formula & symmetry & system & theory & remark & surface energy [J/m²] \\
\hline
Hf5Sb3 & P63/mcm & (11-22) surface & r2SCAN meta-GGA & - & 1.15 \\
(10$\bar{1}$0)-oriented ReLu$_2$Si$_3$ surface & P6$_3$/mmc, no. 194 & - & r2SCAN meta-GGA & - & 1.09 \\
(0001)-oriented ZrAlTe$_2$ surface & P$\bar{3}$m1, no. 164 & - & r2SCAN meta-GGA & - & 0.12 \\
MgZn2Be2Te5 & I-4m2 & (001) surface & r2SCAN meta-GGA & - & 0.46 \\
Ag8PbMg16CdGa6S32 & P-42m & (101) surface & r2SCAN meta-GGA & may be polar & 0.59 \\
(11$\bar{2}$6)-oriented Al$_5$GeP$_4$ surface & R3m, no. 160 & - & r2SCAN meta-GGA & - & 1.03 \\
(01$\bar{1}$8)-oriented La$_2$PbO$_4$ surface & R$\bar{3}$m, no. 166 & - & r2SCAN meta-GGA & - & 0.45 \\
(130)-oriented Al$_2$GaCuLi$_2$Ge$_6$N$_{12}$ surface & Pc, no. 7 & - & r2SCAN meta-GGA & may be polar & 1.88 \\
(10$\bar{1}$0)-oriented In$_3$ScP$_4$ surface & P6$_3$mc, no. 186 & - & r2SCAN+rVV10 & - & 0.74 \\
thortveitite-type In2Ge2O7 & C2/m & (110) surface & r2SCAN meta-GGA & - & 0.97 \\
(001)-oriented Sc$_{12}$Cs$_5$O$_8$N$_8$ surface & P2/m, no. 10 & - & r2SCAN+rVV10 & - & 0.07 \\
(221)-oriented LiNa$_{14}$ surface & P4$_2$/mnm, no. 136 & - & r2SCAN meta-GGA & - & 0.25 \\